Calculated properties

r2SCAN+rVV10//rev-vdW-DF2 run on SiI2 adsorbed on Si-terminated Mo3Si(110) precovered with 5.9 O per nm², 1.35 nm² cell (remark: the same calculation in rev-vdW-DF2 missed its lab check on clean surfaces; the layer rearranges into a higher form than its reference, and a lower one may exist; an adsorbed state may be short-lived) finished: adsorption energy (negative values indicate binding) = -2.61 eV, ΔE_ads relative to the clean surface (positive = weaker adsorption) = 0.46 eV
r2SCAN+rVV10//rev-vdW-DF2 run on adsorbed Cl atom on the Si-terminated CoSi2(111) surface precovered with 5.4 N atoms/nm², 1.12 nm² cell (remark: the same calculation in rev-vdW-DF2 missed its lab check on clean surfaces; the surface itself rearranges; the layer rearranges into a lower form than its reference; may include a further rebuilding of the surface; the layer is metastable) finished: adsorption energy (negative values indicate binding) = -3.35 eV, ΔE_ads relative to the clean surface (positive = weaker adsorption) = 0.02 eV
rev-vdW-DF2 run on Ti(OiPr)4 adsorbed on bare Pt(111), coverage 0.60 per nm², intact (remark: the same calculation in r2SCAN+rVV10 missed its lab check) finished: E_ads (negative for stable adsorption) = -1.88 eV
rev-vdW-DF2//r2SCAN+rVV10 run on WCl5 adsorbed on the clean m-HfO2(001) surface, coverage 0.95 per nm², intact (remark: not checked against measurements; the surface is metastable, as it has a lower form; at best metastable, as a reacted form is lower in r2SCAN+rVV10) finished: E_ads (negative for stable adsorption) = -3.19 eV
r2SCAN+rVV10//rev-vdW-DF2 run on Ru(acac)3 adsorbed on Al-terminated RuAl(100) precovered with 2.5 CH3 per nm², 1.61 nm² cell, acac: acetylacetonate (remark: the same calculation in rev-vdW-DF2 missed its lab check on clean surfaces) finished: adsorption energy (negative values indicate binding) = -3.62 eV, ΔE_ads relative to the clean surface (positive = weaker adsorption) = -0.19 eV
ωB97M-V//r2SCAN+rVV10 run on GaMe3 adsorbed on AlN(10-10), with one OH on each top Al and one H on each top N, coverage 1.08 per nm², intact (remark: not checked against measurements; the surface is metastable, as it has a lower form) finished: E_ads (negative for stable adsorption) = -0.94 eV
RPBE//rev-vdW-DF2 run on Ti(CH3CH(CH3)O)4 adsorbed on Si-terminated C54-TiSi2(111) (remark: the same calculation in rev-vdW-DF2 missed its lab check) finished: adsorption energy (negative values indicate binding) = 0.31 eV
rev-vdW-DF2//r2SCAN+rVV10 run on OH adsorbed on hydroxylated MgO(111), with 13.1 bridging OH per nm², coverage 1.09 per nm², intact (remark: not checked against measurements; the gap nearly closes, so it's sensitive to the cell and method) finished: E_ads (negative for stable adsorption) = -1.14 eV